Calculated properties

Q: What does r2SCAN meta-GGA give for a neutral Sc vacancy (V(Sc)) in ScInAlN3 [P3m1] (24 atoms per supercell)?
A: The largest spin moment on one atom is 0.183 μB.

Q: What does DFT (PBEsol) give for Br substituting for Se in trigonal Se [P3221] (1 in 27) (remark: doubtful)?
A: The net spin moment of the cell is 0.169 μB and the largest spin moment on one atom is 0.028 μB.

Task: estimate the r2SCAN meta-GGA result for W2MoSi6 [Immm] (remark: doubtful).
Answer: density of states within about 0.2 eV of the Fermi level 0.072 states/eV per atom

Task: estimate the PET-OMAD-S (machine-learned potential) result for a Sn dopant on an Al site (Sn(Al)) in Ti4Al2CN [P-3m1] (substitution level 1/8).
Answer: substitution energy -0.22 eV

Q: What does PBEsol+D3(BJ) give for ordered BiBr0.5I2.5 [Cm]?
A: The electron effective mass is 0.37 m_e.

Q: What does SCAN give for an ordered Sc0.5Ga0.25Al0.25N(110) slab [P4/mmm] (d_slab = 4.3 Å)?
A: The calculated band gap is 0.70 eV.

Task: estimate the DFT (PBEsol) result for InAlO3 [R3c].
Answer: shear modulus (Hill average) 101.8 GPa, Young's modulus (Hill average) 257.2 GPa, elastic constant C11 376.0 GPa, elastic constant C12 155.3 GPa, elastic constant C13 92.39 GPa and elastic constant C33 251.1 GPa

Experimentally, Ir (Fm-3m) has a vacancy formation energy of 1.97 eV.
Task: estimate the DFT-LDA result for a neutral monovacancy (V(Ir)) in fcc iridium [Fm-3m] (36-atom cell, chemical potentials of the pure elements) (remark: doubtful: it includes the strain energy of another functional's geometry).
Answer: formation energy 2.78 eV

Q: What does r2SCAN+SOC give for V substituting for Ti in HfZrTi2Si8 [Cm] (1 in 4) (remark: doubtful: it includes the strain energy of another functional's geometry)?
A: The substitution energy is 1.06 eV.

Q: What does PET-OMAD-S (machine-learned potential) give for a HfSiC2(11-20) slab [R3m] (d_slab = 8.2 Å)?
A: The surface energy is 1.51 J/m2.

Task: estimate the WC result for a La dopant on a K site (La(K)) (19-fold site) in ordered KAg4Te1.5Se1.5 [Pmm2] (substitution level 1/4) (remark: doubtful: it includes the strain energy of another functional's geometry).
Answer: substitution energy -2.05 eV

Q: What does revPBE give for a thin (111)-oriented layer of Rh (rhodium metal) (slab thickness of about 9 Å)?
A: The density of states within about 0.2 eV of the Fermi level is 1.682 states/eV per atom.

Task: estimate the MACE-MPA-0 (machine-learned potential) result for neutral interstitial Cu (Cu(i)) in ordered Hf0.25Zr0.75O2 [Pmm2] (24-atom cell, chemical potentials of the pure elements).
Answer: formation energy 4.39 eV

Q: What does DFT (PBE) give for PVO4 [I-4] (remark: doubtful)?
A: The electron effective mass is 2.57 m_e.

When bulk SiC (cubic, F-43m) is measured, the smallest direct gap is 6.0 eV (300 K).
Q: What does PBE0@PBE give for the (10-10) surface of 4H-SiC [P63mc] (10.7 Å film, hydrogen-capped)?
A: The calculated smallest direct gap is 4.228 eV.

Task: estimate the r2SCAN meta-GGA result for an epsilon-Cu3Sn(100) slab [Pmmn] (d_slab = 6.4 Å).
Answer: surface energy 1.01 J/m2

Task: estimate the DFT (PBEsol) result for an YLuAsBi(11-20) slab [R3m] (d_slab = 8.4 Å).
Answer: work function 3.98 eV

Q: What does HSE06@PBE give for ordered In0.5Al0.5P0.5As0.5 [R3m]?
A: The calculated band gap is 1.29 eV.

Task: estimate the DFT (PBE) result for a Si dopant on an In site (Si(In)) in ZB indium(III) arsenide (with 12.5% silicon).
Answer: lattice constant a 6.144 Å, mean distance from the doped site to its 4 nearest neighbours 2.505 Å and change in volume per atom -2.050 %

Q: What does optB88-vdW give for a two-dimensional (2D) nanosheet of In3Se2S [Cm] (2 monolayers) (remark: doubtful)?
A: The hole mass (harmonic mean over directions) is 1.836 m_e.

Task: estimate the RPBE result for an anticotunnite sodium sulphide(001) slab (d_slab = 8.3 Å).
Answer: electron affinity 1.77 eV

Q: What does PBE+D3(BJ) give for a two-dimensional (2D) nanosheet of 3R-tungsten disulphide (2 monolayers)?
A: The cleavage energy is 0.57 J/m2.

Q: What does PBE+D3 give for a two-dimensional (2D) nanosheet of SnSSe [Pm] (2 monolayers)?
A: The ionization potential is 6.27 eV.

Q: What does DFT (PBE) give for a neutral Ga vacancy (V(Ga)) in Ga2AlAs2P [I-4m2] (30 atoms per supercell) (remark: doubtful: the moment doesn't fit the electron count, so bands are partly filled on this k-mesh)?
A: The net spin moment of the cell is 1.152 μB and the largest spin moment on one atom is 0.090 μB.